Computed values

Mo₂Se₃S (P3m1), neutral V(Se), site 1a at 0 0 0.62, Se-rich | r2SCAN+rVV10 | formation energy: 2.85 eV
strontium germanate (P1̄), Geᵢ | r2SCAN with HSE06 band edges (remark: further charges may be stable) | transition level above valence band (+4/+2): 1.69 eV | transition level below conduction band (+4/+2): 3.56 eV | transition level above valence band (+2/0): 3.50 eV | transition level below conduction band (+2/0): 1.75 eV